{"formula": "tetragonal Hf2Ni2Au intermetallic", "sg": "P4/mbm", "case": "(100) surface, 10.4 Å thin film", "xc": "r²SCAN", "mean NN distance [Å]": 2.550, "separation of the film's two opposite outermost atomic planes [Å]": 8.892, "closest atom–atom distance [Å]": 2.454}